[r²SCAN] rearranged configuration of F- and NH-bearing amorphous Si3N4, recoil ejection of NH from the surface, kick along the outward normal to the group NH as a whole, which has 2 N-Si bonds to the surface and whose N lies 0.68 Å below the highest atom, 1.16 nm² cell at 0 K (remark: a learned potential made the glass): mean length of its N-Si bonds to the surface (before the kick) = 1.71 Å, N-H bond length within the group (before the kick) = 1.01 Å, pre-recoil total Bader charge of the fragment = -1.50 e, initial Bader charge of the N recoil atom = -1.98 e, pre-recoil average Bader net charge of the silicon atoms bonded to it = 3.05 e